DFT results

* CrMoAl8 [C2/m]: PET-OMat-S (machine-learned potential) G_Hill 57.87 GPa, Hill-averaged Young's modulus 147.8 GPa, isotropic Poisson ratio (VRH) 0.277, polycrystalline longitudinal elastic wave velocity vl 6.832 km/s, polycrystalline transverse sound velocity 3.795 km/s, Debye temperature (elastic) 509.9 K
* TiSn3S4Se4 [C2/m, #12], -1.2% uniaxial strain along [001]: r²SCAN strain energy per atom 1.015 meV atom⁻¹, uniaxial stress (tension positive) -1.020 GPa
* CoPdCuIn [F-43m, #216], at 4 GPa: PET-OMat-S (machine-learned potential) volume 14.5 Å³/atom
* TiWNi2 [P4/mmm, #123]: PBE mean density of states in a window of roughly ±0.2 eV centred on EF 0.966 states/eV per atom, avg. Fermi velocity vF 2.906 10⁵ m/s, largest atomic spin magnetic moment 0.000 μ_B, spin polarization P close to the Fermi level 0.98 %
* ScGa4AlN6 [Cm, #8]: PBE (remark: without LO-TO splitting) maximum zone-center phonon frequency (no LO-TO splitting) 659 cm^-1
* ordered Mg0.5Cd0.5Te [P3m1, #156]: vdW-DF-C09 lowest optical phonon frequency at Γ (imaginary shown as negative) 23.07 cm^-1
* YSc4N5 [I4/m, #87], +2% biaxial strain in the (110) plane, other dimensions held: PBEsol strain energy per atom 13.80 meV atom⁻¹, mean in-plane normal stress in the tension-positive convention 8.921 GPa
* KTiOTe [Pmm2, #25], +2% biaxial strain in the (010) plane, other dimensions held: PBE mean density of states in a window of roughly ±0.2 eV centred on EF 0.568 states/eV per atom, avg. Fermi velocity vF 1.739 10⁵ m/s, spin polarization P close to the Fermi level 81.44 %, largest atomic spin magnetic moment 0.894 μ_B, strain energy per atom 5.705 meV atom⁻¹, mean in-plane normal stress in the tension-positive convention 1.652 GPa
* hcp elemental sodium: PBEsol D_calc 1.049 g cm⁻³ [experiment: density 1.009 g/cm³ (hcp, 5 K, X-ray)]
* tetradymite-type Sb2SeTe2 [R-3m], +2.25% uniaxial strain along [11-20], other dimensions held: SevenNet-0+D3(BJ) (machine-learned potential) strain energy per atom 3.003 meV atom⁻¹, uniaxial stress (tension positive) 1.386 GPa
* SiO2 (silicon(IV) oxide) [Pna2_1, #33], +2.4% uniaxial strain along [001]: non-SCC DFTB (tight binding) strain energy per atom 1.841 meV atom⁻¹, uniaxial stress (tension positive) 1.768 GPa
* WC-type NbN [P-6m2], +2% biaxial strain in the (0001) plane, other dimensions held: PET-MAD-S 1.6 (machine-learned potential) (remark: without LO-TO splitting) maximum zone-center phonon frequency (no LO-TO splitting) 495 cm^-1